PtSrBa (space group #166) by rev-vdW-DF2 -> theoretical band gap 0.00 eV